BEEF-vdW on rev-vdW-DF2 geometries gives an ordered monolayer of the phosphonic acid C12H11O3P (R-PO(OH)2 → RPO3H* + H*, R = biphenyl-4-yl, H* on a surface anion) on bare rutile SnO₂(110) (4.66 molecules per nm², 2 per cell) (remark: this kind of calculation missed its lab check; sensitive to the slab's thickness; such changes were mostly too negative; not every molecule is bonded to the surface; protons moved, so the layer isn't quite the equation's product) a change in work function on coating (the step in the vacuum level, with no band bending) of -2.51 eV. rev-vdW-DF2 predicts that an ordered monolayer of the thiol C11H25NS (R-SH → RS* + H*, R = 11-aminoundecyl, H* on a surface anion) on unmodified GaN (101̄0) surface (4.06 molecules per nm², 2 per cell) (remark: this kind of calculation missed its lab check; such changes were mostly too negative) has a change in work function on coating (the step in the vacuum level, with no band bending) of -1.03 eV.